First-principles data

| compound | space group | case | theory | remark | surface energy [J/m2] | experiment |
|---|---|---|---|---|---|---|
| BaCuTeF(100) surface | P4/nmm | 4.3 Å thick | SevenNet-l3i5 (machine-learned potential) | - | 0.20 | - |
| wurtzite HgS(11-20) surface | - | 10.4 Å thick | GGA-PBE | doubtful: it includes the strain energy of another functional's geometry | 0.13 | - |
| rutile SnO2(100) surface | P4_2/mnm | 11.9 Å thick | revPBE | doubtful: it includes the strain energy of another functional's geometry | 0.88 | - |
| BaSrZr2O6(100) surface | I-42m | 5.8 Å thick | SevenNet-0 (machine-learned potential) | - | 0.82 | - |
| hcp Ni | P63/mmc | (0001) surface, 12.1 Å film | CHGNet 0.3.0 (machine-learned potential) | - | 1.71 | Ni (Fm-3m): mean surface energy 1.94 J/m² (at melting point, in vacuum, zero creep) |
| CsCl-type CoSi(110) surface | Pm-3m | 5.9 Å thick | PET-OMat-S (machine-learned potential) | - | 0.85 | - |
| Ag2NiSn(100) surface | Pmn2_1 | 6.8 Å thick | r²SCAN | doubtful: it includes the strain energy of another functional's geometry | 0.82 | - |
| CdNiO2 | P3m1 | (11-20) surface, 8.1 Å film | PET-OMat-S (machine-learned potential) | - | 0.62 | - |
| orthorhombic PtSi | Pnma | (100) surface, 8.4 Å film | GGA-PBEsol | - | 1.76 | - |
| Heusler MnCo2Sb | Fm-3m | (110) surface, 6.3 Å film | r²SCAN+rVV10 | doubtful: it includes the strain energy of another functional's geometry | 2.00 | - |
| PdAu3(100) surface | C2/m | 4.7 Å thick | GGA-PBE | - | 0.92 | - |
| Li4CdP2(11-20) surface | R-3m | 6.6 Å thick | PBE+D3(BJ) | doubtful: it includes the strain energy of another functional's geometry | 0.73 | - |
| Cu2ZrP2(0001) surface | P-3m1 | 6.1 Å thick | revPBE | doubtful: it includes the strain energy of another functional's geometry | 0.56 | - |
| InScZnO4 | R3m | (11-20) surface, 5.1 Å film | PW91 | doubtful: it includes the strain energy of another functional's geometry | 1.18 | - |
| In2SeS | Pmn21 | (100) surface, 6.1 Å film | SCAN | doubtful: it includes the strain energy of another functional's geometry | 0.61 | - |
| marcasite CrSb2(001) surface | - | 4.7 Å thick | GGA-PBEsol | - | 0.86 | - |